DFT results

crystal, system, method, remark, bond cleavage energy at 0 K [eV]
bond scission in a free C2H3F molecule to form CHF and CH2, parent molecule: fluoroethylene, r²SCAN-D4//ωB97X-D3(BJ), not checked against measurements, 6.77
the gas-phase dissociation CH3CF=CH2 → CH2CFCH2 + H, parent molecule: 2-fluoropropene, PBE0-D3(BJ)//ωB97X-D3(BJ), not checked against measurements, 3.61